Simulation summary

| Crystal | Space group | System | Theory | Remark | Result | experiment |
|---|---|---|---|---|---|---|
| B3GaIn2N3P3 | P31m | neutral antisite Ga on the In sublattice (GaIn), cell size N_atoms = 36 | HSE06+D3(BJ)-ATM | - | calculated widest gap near the Fermi level 0.865 eV; calculated gap between filled and empty levels 0.865 eV | - |
| AlAs | - | neutral native Al interstitial (Al(i)), cell size N_atoms = 32 | PBEsol+D3(BJ) | - | calculated widest gap near the Fermi level 0.813 eV; calculated gap between filled and empty levels 0.000 eV | undoped AlAs (F-43m): band gap = 2.16 eV (approximate) |
| InTe | - | I substitutional on Te (ITe) in a sheet, dopant: I, 25% | LDA (VWN) | - | calculated widest gap near the Fermi level 0.848 eV; calculated gap between filled and empty levels 0.000 eV | - |
| ordered Sc0.5Al0.5N | P4/mmm | neutral missing Al atom (VAl), cell size N_atoms = 32 | HSE06 | doubtful: the moment doesn't fit the electron count, so bands are partly filled on this k-mesh | calculated widest gap near the Fermi level 1.477 eV; calculated gap between filled and empty levels 0.000 eV; net spin moment of the cell 1.504 μB; largest spin moment on one atom 0.131 μB | - |